Computed values

According to HSE06-D3(BJ)//r2SCAN+rVV10 with a CCSD(T) cluster correction, the etch step (*Si)SiF3 + HF(g) + HF(g) → *SiH + HF(g) + SiF4(g) (HF breaking the last Si-Si back bond, with a second HF as the proton's relay; once the site has reacted with 2 HF) on Si(110), with one H on each top Si atom (1.25 nm² cell) (remark: r2SCAN+rVV10 missed its lab check on barriers; may include the relief of strain in an etched pit) has a reverse energy barrier ΔE‡ relative to an intermediate of 4.75 eV.